Computed values

According to PBE0@PBE, a sheet of SSb4Se5 has an electron affinity χ of 4.20 eV. According to DFT (PBEsol), a sheet of SbNbC2 (remark: doubtful) has an electron affinity χ of 5.12 eV.